At the DFT-HSE06 level, NaRhS2 [P-3m1, #164] shows a volume of 18 Å³/atom.
At the DFT-r2SCAN level, As at the In position (AsIn) in wurtzite indium(III) nitride [P63mc, #186] (1/24 substitution) shows a substitution energy of 2.0 eV.
According to DFT-r2SCAN, BCaNRu [P4/nmm, #129] has a lattice constant a of 3.587 Å and a lattice constant c of 8.028 Å.
At the DFT-PBEsol level, a neutral Co-on-Ga antisite defect (CoGa) (site 3 of 3) in Co2Fe3Ga3 [R3m, #160] (supercell of 48 atoms) (remark: doubtful) shows a mean outward shift of the defect site's first shell of neighbours of -0.025 Å and a largest shift of a host atom of 0.089 Å.
At the DFT-PBEsol level, a neutral vacant P site (Va_P) in HfPV2 [Cmcm, #63] (supercell of 24 atoms) shows a density of states within about 0.4 eV of the Fermi level of 0.770 states/eV per atom.
At the DFT-r2SCAN level, the (100) surface plane of CoW2 [I4/mcm, #140] (11.8 Å thick film) shows a work function of 4.4 eV.
At the DFT-r2SCAN level, F6FeZr [Fm-3m, #225] (remark: doubtful: the run may have ended in a false, metastable or unconverged electronic or spin state) shows a density of states within about 0.4 eV of the Fermi level of 0.504 states/eV per atom and a spin polarisation near the Fermi level of -100 %.
According to rVV10, a 2D form of ReS4Se2W2 [Cm, #8] (1-layer) has a density of states within about 0.2 eV of the Fermi level of 0.519 states/eV per atom.
At the DFT-r2SCAN level, BaIn4Zn [Cmcm, #63] shows an energy of formation of -0.3 eV/atom.
At the DFT-PBEsol level, O substituting for N (next to 4 In) in In4GaAlN6 [R3] (1 in 12) shows a substitution energy of -2.1 eV.
At the mBEEF level, Fe at the Mn position (FeMn) in quadruple perovskite CaCu3Mn4O12 [Im-3, #204] (dopant: Fe, 25%) shows a net spin moment of the cell of 16 μB and a largest spin moment on one atom of 3.998 μB.
According to HISS, the (101) surface plane of HfSi3Ta4 [I4/mcm, #140] (4.5 Å thick film) (remark: doubtful: it includes the strain energy of another functional's geometry) has a surface energy of 2.2 J/m2.
At the r2SCAN+D3(BJ) level, a neutral vacant Sb site (VSb) (site 1 of 3) in Ga3In4Sb7 [R3, #146] (28-atom supercell, elemental reference states) shows a defect formation energy of 2.8 eV.
According to optB86b-vdW, ordered Mg0.5Zn0.5Ni2 [F-43m, #216] has a density of states within about 0.4 eV of the Fermi level of 0.940 states/eV per atom.
According to DFT (LDA), Au8Ag3In2 [Cmmm] has a density of states within about 0.4 eV of the Fermi level of 0.309 states/eV per atom.
At the rev-vdW-DF2 level, the (100) surface plane of AsS2Y3 [Immm, #71] (3.9 Å thick film) (remark: doubtful: it includes the strain energy of another functional's geometry) shows a surface energy of 1.3 J/m2.
According to r2SCAN-L, Au at the Cu position (AuCu) in Cu4MgY [F-43m, #216] (1/16 substitution) has a density of states within about 0.4 eV of the Fermi level of 0.451 states/eV per atom.
At the r2SCAN+SOC level, the (100) surface plane of PdTa3 [Cmmm, #65] (8.6 Å thick film) shows a density of states within about 0.2 eV of the Fermi level of 0.989 states/eV per atom.
According to DFT-HSE06, Ca2Pt2Sn [Immm, #71] (remark: doubtful: it includes the strain energy of another functional's geometry) has an energy of formation of -1.0 eV/atom.
At the DFT-HSE06 level, Nb4RuV [P4/mmm, #123] (remark: doubtful: it includes the strain energy of another functional's geometry) shows an energy of formation of -0.2 eV/atom.
According to rVV10, a 2D form of Cl6Cu2Sn [R3, #146] (4 ML) (remark: doubtful) has an electron affinity of 5.8 eV.
At the rVV10 level, a 2D form of GeS4Se6Sn4 [Cm, #8] (1-layer) shows a mean electron mass of 0.38 m_e.
At the DFT-r2SCAN level, Pb substituting for As (site 4 of 4) in Zr7As4 [P-1] (1 in 16) shows a density of states within about 0.4 eV of the Fermi level of 0.641 states/eV per atom.
At the DFT-HSE06 level, a neutral O interstitial (O_i) in Hg2Se2Te3Zn3 [Cm, #8] (30-atom supercell, elemental reference states) shows a defect formation energy of -0.1 eV.